Computed values

CdMnTi2O6 (space group R3), -0.75% biaxial strain parallel to (0001); MACE-MPA-0 (machine-learned potential); energy relative to the unstrained structure: 1.397 meV atom⁻¹; mean in-plane stress (negative in compression): -2.539 GPa
FeCoNi (space group Imm2); DFT-PBEsol; cell volume per atom: 11 Å³ per atom
Na2LiS3 (space group Amm2); SCAN; hole effective mass (harmonic mean over directions): 0.926 m_0
rutile TiO2 (space group P42/mnm); PET-OMat-S (machine-learned potential); relative energy vs. the P6222 polymorph: -15.02 meV atom⁻¹
Sn4SiC3 (space group Pmm2), pressurized to 2 GPa; r2SCAN+rVV10; electronic density of states near the Fermi level (within about 0.2 eV): 0.317 states/eV per atom
YSc2InN4 (space group P2/m); GW (G₀W₀@PBE); calculated energy band gap: 1.5 eV
In3P2Sb (space group Imm2); PBE+D3(BJ); θ_D from elastic constants: 246.9 K
Pt7NiGe3Si5 (space group Pm); DFT-PBEsol; smallest first-neighbour distance of platinum: 2.395 angstrom; distance from platinum to the furthest atom in its first coordination sphere: 3.032 angstrom
cubic BaFeO3 (space group Pm-3m); WC; calculated energy band gap: 0.0 eV
ordered In0.375Ga0.5Al0.125As (space group Pm), under biaxial strain of +2% in the (001) plane, other dimensions fixed; DFT-PBE; energy relative to the unstrained structure: 7.879 meV atom⁻¹; mean in-plane stress (negative in compression): 2.428 GPa
ordered PbSe0.125Te0.875 (space group C2/m), under uniaxial strain of +1.6% in the [010] direction; DFT (LDA); hole effective mass (harmonic mean over directions): 0.076 m_0; energy relative to the unstrained structure: 1.417 meV atom⁻¹; uniaxial stress (tension positive): 0.904 GPa
GeNi2O4 (space group I-42m), lattice fixed to that of GeCu2O4; AM05; largest atomic spin magnetic moment: 0.200 Bohr magnetons [observed: unstrained GeNi2O4 (cubic, Fd-3m): ordered moment = 2.2 μB (for Ni, 4.2 K)]